{"compound": "Mg2NiBr6", "space_group": "C2/m", "method": "HSE03", "theoretical band gap Eg [eV]": 3.32}
{"compound": "Ti2MnIr2CuGa2", "space_group": "P-4m2, No. 115", "system": "neutral Ir antisite on the Cu site (Ir(Cu)), 32 atoms per supercell, pure elements as reference", "method": "rev-vdW-DF2", "remark": "doubtful: it includes the strain energy of another functional's geometry", "E_form [eV]": -0.68}
{"compound": "ordered AlP0.5Sb0.5 (110)", "space_group": "Pmc21, No. 26", "system": "10.6 Å thin film", "method": "GGA-PBEsol", "theoretical minimum direct energy gap [eV]": 1.320}
{"compound": "MgHf4S8", "space_group": "C2/m, No. 12", "system": "Br substitutional on S (Br(S)) (site 2 of 3), sublattice concentration 1/16", "method": "HSE", "average DOS within approximately ±0.4 eV of the Fermi level [states/eV per atom]": 0.278}
{"compound": "Ba2Cu3BiO6", "space_group": "P4/mmm, No. 123", "method": "MACE-MPA-0 (machine-learned potential)", "E_f [eV atom⁻¹]": -1.52}
{"compound": "PdNi2B", "space_group": "Cmcm", "system": "(010) surface, 8.3 Å film", "method": "HSE03", "theoretical band gap Eg [eV]": 0.00}
{"compound": "ordered Cs2N3Br0.5Cl0.5", "space_group": "Cmmm, No. 65", "method": "PET-MAD-S 1.6 (machine-learned potential)", "polycrystalline shear wave velocity [km s⁻¹]": 1.566, "Debye temperature derived from elastic moduli [K]": 173.0}
{"compound": "TiPdSi", "space_group": "P-62m", "system": "Zr substituting for Ti, 1 in 9", "method": "GGA-PBEsol", "average DOS within approximately ±0.4 eV of the Fermi level [states/eV per atom]": 0.617}
{"compound": "double perovskite Sr2IrCuO6 (100)", "system": "5.3 Å thin film", "method": "DFT-LDA", "remark": "not the ground state; doubtful: it includes the strain energy of another functional's geometry", "specific surface energy [J/m²]": 1.33}
{"compound": "L12 TaCo3", "system": "W substitutional on Ta (W(Ta)), sublattice concentration 1/8", "method": "GGA-PBEsol", "substitution energy E_sub [eV]": 0.56}
{"compound": "tetragonal scheelite BiVO4", "system": "Ir substitutional on vanadium (Ir(V)), sublattice concentration 1/4", "method": "HSE", "theoretical maximum gap around the Fermi energy [eV]": 1.639, "theoretical E_LUMO − E_HOMO [eV]": 1.639, "net spin magnetisation per cell [μ_B]": 2, "maximum spin magnetic moment on a single atom [μ_B]": 0.858}
{"compound": "CaLaPt4Sn2", "space_group": "P-6m2", "system": "Sb substituting for Sn, 1 in 8", "method": "HSE", "remark": "doubtful: it includes the strain energy of another functional's geometry", "substitution energy E_sub [eV]": 0.01}
{"compound": "MgLu2TiO6", "space_group": "R-3", "system": "(11-20) surface, 5.4 Å film", "method": "HISS", "E_vac − E_VBM [eV]": 7.79}
{"compound": "ZrMoN2", "space_group": "P-6m2", "system": "S substituting for N (next to 3 Mo and 2 Zr), 1 in 16", "method": "r2SCAN+SOC", "substitution energy E_sub [eV]": 0.79}
{"compound": "BaMgH4", "space_group": "Cmcm", "system": "(110) surface, 7.9 Å film", "method": "r²SCAN", "E_vac − E_VBM [eV]": 3.62}
{"compound": "Ti6MoFe", "space_group": "I4/mmm, No. 139", "system": "Nb substitutional on Mo (Nb(Mo)), sublattice concentration 1/4", "method": "GGA-PBEsol", "average DOS within approximately ±0.4 eV of the Fermi level [states/eV per atom]": 1.457}